Computed values

* isolated HCl molecule on unsupported graphene with a V$_{10}$ pore (two fused hexagons removed) terminated by 8 H atoms, one per edge atom: RPBE-D3(0) on r²SCAN+rVV10 geometries (remark: r2SCAN+rVV10 missed its lab check on the few such cases measured; partly strain, at r2SCAN+rVV10's lattice constant) activation barrier E$_a$ for the physisorbed species to penetrate the sheet 0.21 eV
* one He atom on free-standing graphene with a single C vacancy: rev-vdW-DF2 on r²SCAN+rVV10 geometries (remark: r2SCAN+rVV10 missed its lab check on the few such cases measured; assumes that the spin changes freely; partly strain, at r2SCAN+rVV10's lattice constant) activation barrier E$_a$ for the physisorbed species to penetrate the sheet 3.37 eV